WC run on trigonal V2Fe (space group No. 164) finished: mean density of states in a window of roughly ±0.2 eV centred on EF = 0.608 states/eV per atom
HSE06 run on tetragonal Ti3ReNi2 (space group No. 123) finished: mean density of states in a window of roughly ±0.2 eV centred on EF = 0.704 states/eV per atom, Hill shear modulus = 69.48 GPa, aggregate Young's modulus Y (VRH) = 186.3 GPa, single-crystal elastic constant C11 = 330.1 GPa, single-crystal elastic constant C12 = 136.5 GPa, single-crystal elastic constant C13 = 135.6 GPa
r2SCAN+SOC run on tetragonal LaPtSn3 (space group No. 107) finished: mean density of states in a window of roughly ±0.2 eV centred on EF = 0.277 states/eV per atom
PBEsol run on tetragonal MoTiAl2 (space group No. 123) finished: mean density of states in a window of roughly ±0.2 eV centred on EF = 0.606 states/eV per atom, average vF = 3.906 10⁵ m/s
PBEsol run on rhombohedral BaPdCdGa (space group No. 160) finished: mean density of states in a window of roughly ±0.2 eV centred on EF = 0.605 states/eV per atom, average vF = 4.791 10⁵ m/s
PBEsol run on hexagonal SrPtP (space group No. 194) finished: mean density of states in a window of roughly ±0.2 eV centred on EF = 0.527 states/eV per atom, Hill shear modulus = 37.31 GPa, aggregate Young's modulus Y (VRH) = 98.91 GPa, single-crystal elastic constant C11 = 184.3 GPa, single-crystal elastic constant C12 = 120.5 GPa, single-crystal elastic constant C13 = 46.42 GPa
PBEsol run on CaRuCuSi2 (space group I-4m2) finished: mean density of states in a window of roughly ±0.2 eV centred on EF = 0.545 states/eV per atom, Hill shear modulus = 61.34 GPa, aggregate Young's modulus Y (VRH) = 157.1 GPa, single-crystal elastic constant C11 = 185.2 GPa, single-crystal elastic constant C12 = 71.32 GPa, single-crystal elastic constant C13 = 93.34 GPa
PBEsol run on Zr2TaSiC4 (space group P3m1), -1.5% biaxial strain in the (11-20) plane finished: mean density of states in a window of roughly ±0.2 eV centred on EF = 0.382 states/eV per atom, total energy per atom referenced to zero strain = 5.613 meV per atom, average in-plane stress (σxx + σyy)/2 (tensile > 0) = -4.143 GPa
r2SCAN run on beta-nickel diarsenide finished: mean density of states in a window of roughly ±0.2 eV centred on EF = 0.377 states/eV per atom, Hill shear modulus = 65.59 GPa, aggregate Young's modulus Y (VRH) = 167.4 GPa, Poisson's ratio (Hill) = 0.276, isotropic aggregate VP = 5.460 km/s, transverse wave speed cT in a polycrystalline solid = 3.038 km/s
r2SCAN run on Ni4GaAlSn2 (space group Pmmm) finished: mean density of states in a window of roughly ±0.2 eV centred on EF = 0.289 states/eV per atom, Hill shear modulus = 44.11 GPa, aggregate Young's modulus Y (VRH) = 120.4 GPa, Poisson's ratio (Hill) = 0.364, isotropic aggregate VP = 4.891 km/s, transverse wave speed cT in a polycrystalline solid = 2.260 km/s
SG4 run on D019 AlZr3 finished: mean density of states in a window of roughly ±0.2 eV centred on EF = 0.853 states/eV per atom
PBEsol run on monoclinic Ca2Co2Ge2C (space group No. 12) finished: mean density of states in a window of roughly ±0.2 eV centred on EF = 0.580 states/eV per atom, Hill shear modulus = 52.34 GPa, aggregate Young's modulus Y (VRH) = 131.0 GPa, Poisson's ratio (Hill) = 0.252, isotropic aggregate VP = 5.480 km/s, transverse wave speed cT in a polycrystalline solid = 3.157 km/s
MS1 run on Ta2WMoAs4 (space group Amm2) finished: mean density of states in a window of roughly ±0.2 eV centred on EF = 0.400 states/eV per atom
PBEsol run on tetragonal Y2AuO2 (space group No. 139) finished: mean density of states in a window of roughly ±0.2 eV centred on EF = 0.188 states/eV per atom, Hill shear modulus = 36.61 GPa, aggregate Young's modulus Y (VRH) = 97.18 GPa, single-crystal elastic constant C11 = 169.0 GPa, single-crystal elastic constant C12 = 78.12 GPa, single-crystal elastic constant C13 = 52.82 GPa
r2SCAN run on monoclinic PtAlF6 (space group No. 12), on the lattice of PtInF6 (remark: doubtful: the average over energy may be far from the value at the Fermi level itself, and can even change the other way) finished: mean density of states in a window of roughly ±0.2 eV centred on EF = 0.690 states/eV per atom
optB86b-vdW run on trigonal Ta2Nb2CN (space group No. 156) finished: mean density of states in a window of roughly ±0.2 eV centred on EF = 0.390 states/eV per atom
r2SCAN run on orthorhombic Ag5Au (space group No. 47) finished: mean density of states in a window of roughly ±0.2 eV centred on EF = 0.244 states/eV per atom
HSE06 run on monoclinic TaPt5 (space group No. 12), -3% biaxial strain in the (001) plane finished: mean density of states in a window of roughly ±0.2 eV centred on EF = 0.394 states/eV per atom, total energy per atom referenced to zero strain = 32.31 meV per atom, average in-plane stress (σxx + σyy)/2 (tensile > 0) = -11.38 GPa
r2SCAN run on tetragonal HfZr2NbN4 (space group No. 139) finished: mean density of states in a window of roughly ±0.2 eV centred on EF = 0.378 states/eV per atom
vdW-DF2 run on orthorhombic V6NbMo (space group No. 38) finished: mean density of states in a window of roughly ±0.2 eV centred on EF = 1.609 states/eV per atom
WC run on cubic MgScIrNi (space group No. 216) finished: mean density of states in a window of roughly ±0.2 eV centred on EF = 0.377 states/eV per atom, average vF = 4.190 10⁵ m/s
PBEsol run on cubic Ba2VSbO6 (space group No. 225) finished: mean density of states in a window of roughly ±0.2 eV centred on EF = 0.561 states/eV per atom, spin polarization near EF = 99.72 %, Hill shear modulus = 90.83 GPa, aggregate Young's modulus Y (VRH) = 228.2 GPa, single-crystal elastic constant C11 = 263.1 GPa, single-crystal elastic constant C12 = 102.2 GPa
OFR2 run on IrIn6 (space group P4/mmm), -1.5% biaxial strain in the (110) plane finished: mean density of states in a window of roughly ±0.2 eV centred on EF = 0.465 states/eV per atom
r2SCAN+SOC run on monoclinic ruthenium monosilicide (space group No. 14), on the lattice of CoSi finished: mean density of states in a window of roughly ±0.2 eV centred on EF = 0.365 states/eV per atom